DFT results

We ran ωB97M-V/C-PCM//B3LYP-D4 on the aqueous reaction Si(NHSiH3)(OH)2-NHSiH3 + OH⁻ (Si–N scission, SiN_x cluster model) (plus 3 explicit H2O, etchant conc. 1 M, proceeding associatively) (remark: this method missed its lab check; ωB97M-V's Si-N barriers are far below those from measured etch rates) and found that its Gibbs energy barrier at 25 °C (largest rise from the reactants or any minimum reached first) is 59.8 kJ/mol and its log10 of the Eyring rate per bond in s⁻¹ (25 °C, 1 mol/L of etchant) is 2.3.

We ran LAK on r²SCAN geometries on a Zn atom (bonded to 4 O at 1.90 to 2.07 Å) in amorphous In-Ga-Zn oxide (In:Ga:Zn = 1:3:6) (defect-free, quenched sample 4) (remark: such values missed their lab check; a learned potential made the glass; the sign means little, as η is near 1) and found that its quadrupole coupling C_Q of ⁶⁷Zn is 21.5 MHz.

We ran harmonic transition-state theory on RPBE//rev-vdW-DF2 on the bond scission of adsorbed CH3CH2CH2CH3 that gives CH3CH2CH2CH2* and H* on rhodium (211) and found that its log10 of the backward rate constant in s⁻¹ (300 °C, per site at unit coverages) is 5.7 and its log10 of the reaction probability per collision from the gas (300 °C) is -11.6.

We ran r²SCAN+rVV10 on the short-circuited Ru(0001)/Pca2_1-Hf0.5Zr0.5O2(111)/Ru(0001) heterostructure (6 cation planes thick, ordered alloy, hcp Ru strained to fit the film, abrupt single-domain model, polarization counted from cubic fluorite, with 1/4 O added for each outermost cation at its top interface, polarized away from the top interface, planes counted from the interface that the polarization points away from) (remark: not checked against measurements) and found that its mean cation Bader charge in cation plane 1 is 2.61 e, its mean cation Bader charge in cation plane 2 is 2.67 e, its mean cation Bader charge in cation plane 3 is 2.67 e, its mean cation Bader charge in cation plane 4 is 2.67 e, its mean cation Bader charge in cation plane 5 is 2.67 e and its mean cation Bader charge in cation plane 6 is 2.52 e.

When the gas-phase dissociative electron attachment e⁻ + Si(NMe2)(OMe) → Si(OMe)⁻ + NMe2 is calculated with ωB97M-V//ωB97X-D3(BJ) (remark: not checked against measurements), the thermochemical threshold energy at 0 K is 3.64 eV.

When V_O near the a-Al2O3/a-SiO2 interface (0.6 Å into the amorphous Al2O3 from interface 1, total charge 0, reaction: the O vacancy + H2 → 2 H on its cations) is calculated with r²SCAN + transition-state theory with a kT/h prefactor (remark: one path at one site in one model; not checked against measurements), the log10 of the zero-point-corrected forward rate per second (at 125 °C) is 5.0, the log10 of the zero-point-corrected forward rate per second (at 400 °C) is 8.5, the log10 of the zero-point-corrected reverse rate per second (at 125 °C) is -8.9 and the log10 of the zero-point-corrected reverse rate per second (at 400 °C) is 0.3.

When an unsupported 6-cation-layer Hf0.5Zr0.5O2 (110) slab cleaved from the tetragonal P42/nmc phase (indexed using lattice parameters 3.6, 3.6 and 5.2 Å, alternating planes of hafnium and zirconium, uptake of 2 H2O per 26 Å² cell on each face) is calculated with HSE06 on r²SCAN+rVV10 geometries (remark: not checked against measurements; it may have no barrier to the lower form; sensitive to the arrangement of H; only metastable; the k-mesh can miss a band edge), the ionisation energy (mean of both faces) is 6.67 eV, the electron affinity (mean of both faces) is 0.74 eV and the calculated band gap (counting any surface states) is 5.93 eV.

When the γ-line for a rigid shift of 1/2[1-10] on the (111) plane of InAs (F-43m) (shuffle plane, 2% in-plane biaxial compression) is calculated with LDA on r²SCAN geometries (remark: not checked against measurements), the unstable stacking fault energy (also relaxed sideways) is 626 mJ/m².

When the gallium self-interstitial in beta-Ga2O3 (C2/m) (spin magnetic moments of 1 and 0 μB in charge states +2 and +1, respectively) is calculated with r²SCAN + one-dimensional multiphonon theory with HSE06 coupling (remark: one charge is never the lowest (negative U); from an extrapolated curve; near or past the s-wave limit, so it only shows fast capture; such values missed their lab check badly, and real capture can be far faster), the direct multiphonon capture cross-section at 300 K (electron capture at charge +2) is 1.9e-12 cm².

When Sb-substituted Si3Ge (P-4m2, 4.17% of the Si sublattice, dopant concentration 1.5×10²¹ cm⁻³) (ordered alloy, periodic array of neutral dopants, site beside 2 Si and 2 Ge, at the undoped r2SCAN lattice, site symmetry mm2, no spin-orbit coupling) is calculated with LAK on r²SCAN geometries (remark: the same calculation in HSE06 missed its lab check; another form is close in energy, and other methods may prefer it), the calculated change in the band gap (undoped host with as many electrons in jellium) is 0.001 eV.

We ran DD-RSH-CAM on a molybdenum dopant on a lead site in Pb2ZrTiO6 (R3m) (substitutional site 3a, coordination number 9 with O ligands, mean bond length at the site 2.77 Å) (remark: a lower state may be missing; a further charge may be stable) and found that its highest stable charge is 4 e.

When the aqueous equilibrium [SiO2(OH)2]²⁻ + C3H4O4 ⇌ [Si(C3H2O4)(OH)4]²⁻ (ligand, in any protonation state: malonate) is calculated with PBE0-D3(BJ)/SMD//B3LYP-D4 with 12 explicit outer waters (remark: not checked against measurements, and ωB97M-V/SMD's mean absolute error on binding constants is 1.8 log units; a species often fell apart among outer waters), the log10 of the equilibrium constant at 25 °C is 3.3.

We ran LAK ΔSCF on r²SCAN geometries on an Al atom (bonded to 3 O at 1.81 to 2.02 Å and 1 W at 2.69 Å; 2.6 Å into the amorphous Al2O3 from the electrode's outer plane) in a stack of amorphous Al2O3 between W(110) electrodes (remark: atoms' shifts narrowly missed their lab check; one small model of the interface; the stack has a lower, rebuilt form; the oxide's binding energies are probably too high) and found that its core-level Al 2p binding energy (from the Fermi level, calibrated to one measured line) is 73.85 eV.

When a recoil event initiated on the silicon sublattice of ordered Si0.5Ge0.5 (F-43m) (primary knock-on atom with 4 bonds to Ge, initial kinetic energy 11.9 eV, directed along [0.27 -0.77 1], 48° from head-on with a bonded neighbor, aimed 1.0 Å wide of the Si atom 3.8 Å ahead, one 144-atom simulation at 0 K) is calculated with r²SCAN molecular dynamics, the potential energy over the perfect crystal's (at 416.84 fs) is 8.89 eV.

When polar orthorhombic (Pca21) Hf0.5Zr0.5O2 with Sn on 6.25% of the cation sites ((001) film at -2% biaxial strain, one quasi-random Hf15Zr15Sn2O64 cell) is calculated with DFT (LDA) (remark: not checked against measurements), the mean static permittivity (at fixed strain) is 21.1, the static permittivity normal to the film (at fixed strain) is 22.4, the mean optical permittivity is 5.33, the static permittivity along the long axis a (at fixed strain) is 18.6, the static permittivity along b (at fixed strain) is 22.4 and the static permittivity along the polar axis c (at fixed strain) is 22.4.

When the gas-phase dissociative ionization e⁻ + Sc(OH)2 → Sc(OH) + OH⁺ + 2 e⁻ is calculated with B2GP-PLYP-D3(BJ)//ωB97X-D3(BJ) (remark: not checked against measurements), the thermochemical threshold energy at 0 K is 18.15 eV.